Computed values

[HSE12] sodium manganese tin selenide (Na2MnSnSe4) (I-4): computed band gap = 2.52 eV
[HSE06+D3(BJ)] LuHAt2 (P63/mmc) (remark: doubtful: it includes the strain energy of another functional's geometry): energy of formation = -1.31 eV/atom
[vdW-DF3-opt1] yttrium titanium silicide (YTiSi) (P4/nmm): volume = 20.0 Å³/atom
[PBEsol] Hf2MoCu intermetallic (Fm-3m): volume = 17.0 Å³/atom
[rev-vdW-DF2] ordered Cd0.25Zn0.75Te0.5S0.5 (Amm2): mean electron mass = 0.08 m_e
[r²SCAN] hafnium tin nitride (Hf2SnN) (P63/mmc), fixed Ti2SnN cell: mean distance to the nearest neighbour = 2.338 Å, mean distance from the Hf site to its 3 nearest neighbours = 2.174 Å
[PBEsol] InGa4P3As2 (R3m), +1.5% uniaxial strain along [11-20], other dimensions held (remark: without LO-TO splitting): top optical phonon = 368 cm-1
[PBEsol] Hf2TiSiC4 (P3m1), at 2 GPa: volume = 13.5 Å³/atom
[PBEsol] lead tungsten oxide (Pb3WO6) (C2/m): energy of formation = -1.57 eV/atom
[MS-PBEl] Cu2CdVS2Se2 (Fmm2): net moment = 0.12 μB/atom
[MS0] titanium niobium molybdenum germanide (TiNbMoGe) (P4mm): volume = 16.0 Å³/atom
[PBEsol] GdY3Ir6Ga2 (R3m): volume = 17.5 Å³/atom
[optB88-vdW] zirconium rhodium gallium germanide (Zr3RhGa3Ge2) (P-62m): density of states within about 0.2 eV of the Fermi level = 0.763 states/eV per atom
[vdW-DF3-opt1] sodium lithium hafnium sulfide (NaLi3HfS4) (P-43m): volume = 23.7 Å³/atom
[LDA] MgPtCu4 intermetallic (F-43m): computed band gap = 0.00 eV
[HSE06] potassium indium molybdenum oxide (KInMo2O8) (P-3m1): density = 3.598 g/cm³, mean distance to the nearest neighbour = 1.874 Å, lattice constant a = 5.840 Å, lattice constant c = 7.404 Å, mean distance from the K site to its 20 nearest neighbours = 3.417 Å
[PBEsol] Fe3GaAl2 intermetallic (P4/mmm), ε_biax = -3.6% in the (001) plane, all other strains zero: net moment = 0.32 μB/atom
[PBEsol] Au2ZnGa2 intermetallic (P-3m1), fixed Pt2ZnGa2 cell: density of states within about 0.2 eV of the Fermi level = 0.263 states/eV per atom, Drude plasma energy (mean over directions) = 6.564 eV, Drude plasma energy (in the basal plane) = 6.586 eV, Drude plasma energy (along c) = 6.519 eV, resistivity times mean free path, ρλ (mean over directions) = 11.97 10⁻¹⁶ Ω m², resistivity times mean free path, ρλ (in the basal plane) = 12.42 10⁻¹⁶ Ω m²
[PBEsol+DMFT] IrPt2Pd intermetallic (P4/mmm), fixed CoPt2Pd cell: largest lasting moment of a d shell in the paramagnet = 0.052 μB, largest instantaneous moment of a d shell = 0.752 μB, mass enhancement of the quasiparticles = 1.020
[PBEsol] KNaOsO4 (I-4): bulk modulus = 18 GPa
[HSE06] ordered Ge0.75Sn0.25C (Pm): volume = 14.0 Å³/atom
[r2SCAN+rVV10] W3Ag intermetallic (Immm) (remark: doubtful: it includes the strain energy of another functional's geometry): energy of formation = 0.61 eV/atom
[PET-MAD-S 1.6 (machine-learned potential)] Na2LiVS2Se2 (P2): volume = 35.1 Å³/atom
[HISS] Y2TeSeH2 (P-6m2): computed smallest direct gap = 2.651 eV